DFT results

The reaction [C4H7O2]* + HfCp(NMe2)3 → NMe2* + [C4H7O2]Hf(C5H5)(NMe2)2 (HfCp(NMe2)3 = (cyclopentadienyl)tris(dimethylamido)hafnium) at a full inhibitor layer of butanoic acid (bound by nPrCOOH + NH2* → C4H7O2* + NH3; 4.3 per nm²) on a-Si₃N₄ slab terminated by NH₂ (4.3 nm⁻²) and NH (4.3 nm⁻²) (simulation cell cross-section 1.16 nm²) was studied in optB88-vdW//r2SCAN+rVV10 (remark: not checked against measurements; from a constrained structure, not a true saddle; its edge-sharing tetrahedra may be unusually reactive; one patch of a glass that a learned potential made; the slab has a lower form), where its energy of the transition state with respect to the separated reactants equals 5.74 eV and its activation energy Ea referenced to the adsorbed state equals 6.91 eV. Within optB88-vdW//r2SCAN+rVV10, the reaction [C4H10O3P]* + Mo(cht)(CO)3 → [C4H10O3P]Mo(cht)(CO)2* + CO (Mo(cht)(CO)3 = tricarbonyl(cycloheptatriene)molybdenum) at a full inhibitor layer of butylphosphonic acid (bound by BuPO3H2 + OH* → PC4H10O3* + H2O; 3.4 per nm²), less one molecule per cell, on amorphous SiO2 with 4.1 OH per nm² (1.45 nm² cell) (remark: not checked against measurements; an unconfirmed saddle; one patch of a glass that a learned potential made; the slab has a lower form) is found to have an energy of the transition state with respect to the separated reactants of 0.31 eV and an activation energy Ea referenced to the adsorbed state of 1.34 eV. The reaction HfCp(NMe2)3 → Hf(C5H5)(NMe2)2* + NMe2* (HfCp(NMe2)3 = (cyclopentadienyl)tris(dimethylamido)hafnium) at a full inhibitor layer of bis(dimethylamino)dimethylsilane (bound by SiMe2(NMe2)2 → SiC4H12N* + C2H6N*; 1.3 per nm²) on clean W(110) surface (simulation cell cross-section 1.48 nm²) was studied in r2SCAN+rVV10 (remark: not checked against measurements; an unconfirmed saddle; the inhibitors move aside, over an unknown barrier), where its energy of the transition state with respect to the separated reactants equals 2.12 eV, its activation energy Ea referenced to the adsorbed state equals 2.87 eV and its increase in TS energy caused by the inhibitor, relative to the uninhibited surface, each at its best site equals 5.09 eV. Within rev-vdW-DF2//r2SCAN+rVV10, the reaction Hf(NMe2)4 → C8H23HfN4* + H* (by C-H scission; Hf(NMe2)4 = tetrakis(dimethylamido)hafnium) at a full inhibitor layer of methanesulfonic acid (bound by MeSO3H → CH3SO3* + ½ H2; 5.7 per nm²), less one molecule per cell, on clean Ru(0001) surface (simulation cell cross-section 1.57 nm²) (remark: not checked against measurements; the inhibitors move aside, over an unknown barrier) is found to have an energy of the transition state with respect to the separated reactants of -0.32 eV, an activation energy Ea referenced to the adsorbed state of 0.81 eV and an increase in TS energy caused by the inhibitor, relative to the uninhibited surface, each at its best site of 2.51 eV. Within optB88-vdW//r2SCAN+rVV10, the reaction Mo(MeCp)(CO)2(NO) → Mo(MeCp)(CO)(NO)* + CO (Mo(MeCp)(CO)2(NO) = dicarbonyl(methylcyclopentadienyl)(nitrosyl)molybdenum) at a full inhibitor layer of acetic acid (bound by AcOH + OH* → C2H3O2* + H2O; 5.4 per nm²), less one molecule per cell, on amorphous Al₂O₃ with 7.2 OH/nm² (simulation cell cross-section 1.11 nm²) (remark: not checked against measurements; one patch of a glass that a learned potential made; the reference layer relaxed to a lower form; the slab has a lower form) is found to have an energy of the transition state with respect to the separated reactants of 1.92 eV, an activation energy Ea referenced to the adsorbed state of 3.06 eV, an increase in TS energy caused by the inhibitor, relative to the uninhibited surface, each at its best site of 1.88 eV, an energy change of reaction from isolated reactants to adsorbed products of 0.96 eV and a net reaction energy with reactants and products at infinite separation of 1.20 eV.